First-principles data

gaseous CrOBr, name: bromooxochromium by r2SCAN-D4//ωB97X-D3(BJ) (remark: not checked against measurements) → ionization energy without geometry relaxation 9.13 eV, vertical EA 1.71 eV, adiabatic electron affinity 1.92 eV, vertical photodetachment energy of the anion 2.13 eV